1. SiGe (11-20) surface in P-3m1, slab thickness 9.9 Å, H-passivated: DFT (LDA) CBM depth below vacuum 3.71 eV
2. Cd4ZnSeS4 in Cm: PET-OMAD-S (machine-learned potential) E_f -0.65 eV atom⁻¹
3. lanthanum monoxide (LaO) in Fm-3m, (110) surface, t_film = 5.4 Å: MACE-MPA-0 (machine-learned potential) surface energy σ 1.26 J m-2
4. titanium monosilicide (TiSi) in Cmmm, (010) surface, t_film = 16.5 Å: DFT-PBE workfunction 3.59 eV
5. GaAlPSb in P3m1, (11-20) surface, 6.1 Å film: CHGNet 0.3.0 (machine-learned potential) surface energy σ 0.32 J m-2
6. copper gallium sulfide (CuGaS2) in Pmn21, (100) surface, t_film = 7.5 Å: DFT-PBE ionization potential 5.34 eV
7. TiRuO4 (010) surface in Cmmm, t_film = 13.3 Å: DFT-PBE mean nearest-neighbor separation 1.920 Å, vertical distance between the film's topmost and bottommost nuclei 12.65 Å, closest atom–atom distance 1.809 Å
8. cuprostibite (dicopper antimonide), substitutional Fe impurity at the Cu site (12-fold site), substituted fraction x = 1/16: DFT-PBE density of states within about 0.4 eV of the Fermi energy 0.381 states/eV per atom, spin polarisation of the electronic states near the Fermi level -15.73 %, total magnetization of the cell 2.183 Bohr magnetons, maximum local spin moment 2.137 Bohr magnetons